{"formula": "MnS6F2", "sg": "C2/m", "xc": "PBEsol+SOC", "remark": "not the ground state", "magnetization M [μB/atom]": 0.56}
{"formula": "WIr5Al4", "sg": "P4/mmm", "xc": "MACE-MPA-0 (machine-learned potential)", "volume per atom [Å3/atom]": 13.9}
{"formula": "SrCa2Pd2", "sg": "P4/mbm", "case": "(1 0 0) surface, 7.9 Å film", "xc": "HSE", "workfunction [eV]": 2.42}
{"formula": "BeP2", "sg": "C2/c", "case": "(001) surface, 11.2 Å film", "xc": "WC", "remark": "doubtful: it includes the strain energy of another functional's geometry", "specific surface energy [J/m^2]": 1.48}
{"formula": "Cu2HgSnS2Se2", "sg": "C2", "case": "neutral V(Hg), 32-atom cell", "xc": "HSE", "calculated largest E_g near the Fermi energy [eV]": 0.711, "calculated HOMO-LUMO gap [eV]": 0.000}
{"formula": "Pd3Au2AgSn6", "sg": "C2/m", "case": "(1 0 0) surface, 19.8 Å film", "xc": "HISS", "DOS within ~0.2 eV of E_F [states/eV per atom]": 0.295}
{"formula": "ordered Hf0.5Ti0.5N", "sg": "R-3m", "case": "(11-20) surface, 9.3 Å film", "xc": "BEEF-vdW", "workfunction [eV]": 3.33}
{"formula": "SiAs", "case": "neutral Si vacancy (site 2 of 3) in a sheet, 36-atom cell, As-rich", "xc": "r²SCAN", "E_f [eV]": 2.07}
{"formula": "Sc3GaAl2N6", "sg": "Pm", "case": "neutral V(Sc) (site 1 of 3), 24-atom cell", "xc": "GGA-PBEsol", "remark": "doubtful", "total spin magnetic moment of the cell [Bohr magnetons]": 0.192, "maximum local spin moment [Bohr magnetons]": 0.124}
{"formula": "GaSeF", "sg": "Pnnm", "case": "2D slab, 2 layers", "xc": "HSE06+D3", "mean nearest-neighbour (NN) spacing [angstrom]": 1.990, "thickness d from the bottommost to the topmost atom [angstrom]": 10.28, "avg. interlayer spacing [angstrom]": 6.058}
{"formula": "La2Mn2CGe2", "sg": "C2/m", "xc": "r²SCAN", "lowest zone-centre optic mode frequency (negative when imaginary) [cm⁻¹]": 99.25}
{"formula": "thallium(I) oxide", "sg": "R-3m", "case": "2D slab, 2 layers", "xc": "PET-MAD-S 1.6+D3(BJ) (machine-learned potential)", "cleaving energy [J/m^2]": 0.35}
{"formula": "CaAu2Zn5", "sg": "Immm", "case": "neutral N(i), 24-atom cell, from the pure elements", "xc": "vdW-DF-C09", "remark": "doubtful: it includes the strain energy of another functional's geometry", "E_f [eV]": -0.05}
{"formula": "RhPdCuIn", "sg": "F-43m", "xc": "r²SCAN", "DOS within ~0.4 eV of E_F [states/eV per atom]": 0.320}
{"formula": "Hf4Zr2CN5", "sg": "C2/m", "case": "neutral V(Hf), 36-atom cell, from the pure elements", "xc": "r2SCAN+SOC", "remark": "doubtful: it includes the strain energy of another functional's geometry", "E_f [eV]": 2.62}
{"formula": "CoCuIn3", "sg": "P3m1", "xc": "SG4", "DOS within ~0.4 eV of E_F [states/eV per atom]": 0.441}
{"formula": "La3BiSe2", "sg": "P-3m1", "case": "Te(Se), 1 in 8", "xc": "r²SCAN", "DOS within ~0.4 eV of E_F [states/eV per atom]": 0.505}
{"formula": "ScBi2InO6", "sg": "R3", "case": "Pb(Bi) (site 2 of 2), 1 in 8", "xc": "PET-OMat-S (machine-learned potential)", "energy of substitution [eV]": 0.58}
{"formula": "Hf2MoRu", "sg": "P4/mmm", "case": "(1 1 0) surface, 9.1 Å film", "xc": "HSE", "workfunction [eV]": 4.30}
{"formula": "Hf3NbN4", "sg": "R-3m", "case": "(11-20) surface, 4.7 Å film", "xc": "GGA-PBEsol", "calculated E_g [eV]": 0.00}
{"formula": "dihafnium silicide", "sg": "I4/mcm", "case": "Sn(Si), 1 in 8", "xc": "MS1", "remark": "doubtful: it includes the strain energy of another functional's geometry", "energy of substitution [eV]": 1.21}
{"formula": "Ba2IrNiZn6", "sg": "R-3m", "case": "(11-20) surface, 9.9 Å film", "xc": "GGA-PBEsol", "DOS within ~0.2 eV of E_F [states/eV per atom]": 0.460}
{"formula": "LiAl5S4Se4", "sg": "P-42m", "xc": "GGA-PBEsol", "enthalpy of formation [eV/atom]": -0.98}
{"formula": "Ta3WMn2", "sg": "P4/mmm", "case": "(1 1 0) surface, 8.7 Å film", "xc": "GGA-PBEsol", "specific surface energy [J/m^2]": 3.08}